We ran CCSD(T)//ωB97X-D3(BJ) on the dissociation of gaseous ZrCl₂(NH₂)₂ into ZrCl₂(NH₂) and NH₂ (remark: not checked against measurements) and found that its dissociation energy at 0 K is 4.25 eV.

When the gas-phase dissociation AcOMe → CH3OCO + CH3 (parent molecule: methyl acetate) is calculated with r2SCAN-D4//ωB97X-D3(BJ) (remark: not checked against measurements), the dissociation energy at 0 K is 3.72 eV.

When the gas-phase dissociation ZnEt(NHtBu) → ZnEt + NHtBu is calculated with B2GP-PLYP-D3(BJ)//ωB97X-D3(BJ) (remark: not checked against measurements), the dissociation energy at 0 K is 3.33 eV.

When the gas-phase dissociation SiF4(thf) → SiF3(thf) + F (thf: tetrahydrofuran) is calculated with B2GP-PLYP-D3(BJ)//ωB97X-D3(BJ) (remark: not checked against measurements), the dissociation energy at 0 K is 6.81 eV.

We ran PBE0-D3(BJ)//ωB97X-D3(BJ) on Cl atom loss from gaseous B₂Cl₄ to form BCl₂BCl (parent molecule: diboron tetrachloride) (remark: not checked against measurements) and found that its dissociation energy at 0 K is 4.64 eV.

We ran r2SCAN-D4//ωB97X-D3(BJ) on Cl atom loss from gaseous Sc(SiH₃)Cl₂ to form Sc(SiH₃)Cl (remark: not checked against measurements) and found that its dissociation energy at 0 K is 5.36 eV.

We ran PBE0-D3(BJ)//ωB97X-D3(BJ) on the gas-phase dissociation ScEtCl2 → ScCl2 + C2H5 (remark: not checked against measurements) and found that its dissociation energy at 0 K is 2.89 eV.

When the gas-phase dissociation SnH2Me2 → SnHMe2 + H is calculated with r2SCAN-D4//ωB97X-D3(BJ) (remark: not checked against measurements), the dissociation energy at 0 K is 3.12 eV.

When the dissociation of gaseous Ni(C₂H₄)(CO)₂ into Ni(C₂H₄)(CO) and CO is calculated with B2GP-PLYP-D3(BJ)//ωB97X-D3(BJ) (remark: not checked against measurements), the dissociation energy at 0 K is 1.84 eV.

When Br atom loss from gaseous AlBrI to form AlI is calculated with CCSD(T)//ωB97X-D3(BJ) (remark: not checked against measurements), the dissociation energy at 0 K is 2.36 eV.

We ran B2GP-PLYP-D3(BJ)//ωB97X-D3(BJ) on H atom loss from gaseous C₃H₆ to form CH₃CCH₂ (parent molecule: propene) (remark: not checked against measurements) and found that its dissociation energy at 0 K is 4.50 eV.

We ran PBE0-D3(BJ)//ωB97X-D3(BJ) on H atom loss from gaseous GaH₂F to form GaHF (remark: not checked against measurements) and found that its dissociation energy at 0 K is 3.19 eV.

We ran CCSD(T)//ωB97X-D3(BJ) on the gas-phase dissociation SnMeF → SnMe + F (remark: not checked against measurements) and found that its dissociation energy at 0 K is 5.11 eV.

We ran r2SCAN-D4//ωB97X-D3(BJ) on Cl atom loss from gaseous C₂H₅Cl to form C₂H₅ (parent molecule: chloroethane) (remark: not checked against measurements) and found that its dissociation energy at 0 K is 3.41 eV.

We ran r2SCAN-D4//ωB97X-D3(BJ) on the gas-phase dissociation Nb(NtBu) → Nb + NtBu (remark: not checked against measurements) and found that its dissociation energy at 0 K is 5.08 eV.

When H atom loss from gaseous HCHO to form HCO is calculated with PBE0-D3(BJ)//ωB97X-D3(BJ) (remark: not checked against measurements), the dissociation energy at 0 K is 3.61 eV.

When the gas-phase dissociation Zn(NMe2) → Zn + NMe2 is calculated with B2GP-PLYP-D3(BJ)//ωB97X-D3(BJ) (remark: not checked against measurements), the dissociation energy at 0 K is 0.43 eV.

We ran r2SCAN-D4//ωB97X-D3(BJ) on the gas-phase dissociation MoMeCl4 → MoMeCl3 + Cl (remark: not checked against measurements) and found that its dissociation energy at 0 K is 2.31 eV.

We ran r2SCAN-D4//ωB97X-D3(BJ) on the dissociation of gaseous HfCl₂(NH₂)₂ into HfCl₂(NH₂) and NH₂ (remark: not checked against measurements) and found that its dissociation energy at 0 K is 4.43 eV.

We ran CCSD(T)//ωB97X-D3(BJ) on the dissociation of gaseous NiCl₂(C₂H₄) into NiCl₂ and C₂H₄ (remark: not checked against measurements) and found that its dissociation energy at 0 K is 0.64 eV.

When Br atom loss from gaseous SiCl₂Br₂ to form SiCl₂Br is calculated with ωB97M-V//ωB97X-D3(BJ) (remark: not checked against measurements), the dissociation energy at 0 K is 3.85 eV.

When the reaction CaF(g) → Ca(g) + F(g) is calculated with PBE0-D3(BJ)//ωB97X-D3(BJ) (remark: not checked against measurements), the dissociation energy at 0 K is 5.52 eV.

We ran PBE0-D3(BJ)//ωB97X-D3(BJ) on the gas-phase dissociation C2F3Br → C2F3 + Br (parent molecule: bromotrifluoroethylene) (remark: not checked against measurements) and found that its dissociation energy at 0 K is 3.47 eV.

We ran ωB97M-V//ωB97X-D3(BJ) on the dissociation of gaseous AlCl₂(PH₃) into AlCl₂ and PH₃ (remark: not checked against measurements) and found that its dissociation energy at 0 K is 0.46 eV.